First-principles data

| crystal | theory | remark | result | lab value |
|---|---|---|---|---|
| Pm-3m PrB6(111) on P3121 AlPO4(0001) | r²SCAN+rVV10 with HSE06 band edges | this method failed a lab check: a barrier's change between two metals on one substrate; 4f levels left out | n-type Schottky barrier 2.72 eV; p-type Schottky barrier 5.12 eV | - |
| Mo(110) [Im3̄m] on top of RbNdO₂(101̄4) [R3̄m] | r²SCAN+rVV10 with HSE06 band edges | this method failed a lab check: a barrier's change between two metals on one substrate; 4f levels left out | n-type Schottky barrier 0.947 eV; p-type Schottky barrier 3.84 eV | - |
| W₅Si₃(110) [I4/mcm] on top of SrBi₂O₄(100) [C2/m] | r²SCAN+rVV10 with HSE06 band edges | this method failed a lab check: a barrier's change between two metals on one substrate | n-type Schottky barrier 0.589 eV; p-type Schottky barrier 2.94 eV | - |
| monolayer WSe2 on Mo(111) | r²SCAN+rVV10 with HSE06 band edges | this method failed a lab check: a barrier's change between two contacts, against spectra | n-type Schottky barrier 0.709 eV; p-type Schottky barrier 1.04 eV | - |
| Mo₂C(101) [Pbcn] on top of SrIn₂P₂(0001) [P6₃/mmc] | r²SCAN+rVV10 with HSE06 band edges | this method failed a lab check: a barrier's change between two metals on one substrate | n-type Schottky barrier 0.807 eV; p-type Schottky barrier 0.196 eV | - |
| MnAl(001) [P4/mmm] on top of Al₂O₃(100) [C2/m] | r²SCAN+rVV10 with HSE06 band edges | this method failed a lab check: a barrier's change between two metals on one substrate | n-type Schottky barrier 1.45 eV; p-type Schottky barrier 5.19 eV | - |
| Al(111) on SrF2(110) (fluorite structure) | r²SCAN+rVV10 with HSE06 band edges | - | n-type Schottky barrier 2.76 eV | - |
| GaN with an a-Si₀.₇Sc₀.₃O₁.₁₃N₀.₄₈ overlayer | r²SCAN with hybrid band edges | a learned potential made the glass; this method failed a lab check: barrier for electrons | conduction-edge offset (barrier for electrons) 2.58 eV | - |
| Cu(111) [Fm3̄m] on top of SrSe(100) [Fm3̄m] | r²SCAN+rVV10 with HSE06 band edges | this method failed a lab check: a barrier's change between two metals on one substrate | n-type Schottky barrier 0.929 eV; p-type Schottky barrier 2.01 eV | - |
| interface between Cu and AlSb(001) | r²SCAN with HSE06 band edges | this method failed a lab check: a barrier's change between two contacts on one III–V crystal; this method failed a lab check: a barrier's change between two nitrides or other such compounds on Si or Ge | n-type Schottky barrier 0.924 eV; p-type Schottky barrier 0.647 eV | Cu on AlSb: Schottky barrier for holes 0.44 eV (p-type) |
| YSi₂(112̄0) [P6/mmm] on top of HfGeO₄(112) [I4₁/a] | r²SCAN+rVV10 with HSE06 band edges | this method failed a lab check: a barrier's change between two metals on one substrate | n-type Schottky barrier 2.17 eV; p-type Schottky barrier 4.07 eV | - |
| Pd(110) [Fm3̄m] on top of Sr₂Nb₂O₇(010) [Cmc2₁] | r²SCAN+rVV10 with HSE06 band edges | this method failed a lab check: a barrier's change between two metals on one substrate | n-type Schottky barrier 0.280 eV; p-type Schottky barrier 3.77 eV | - |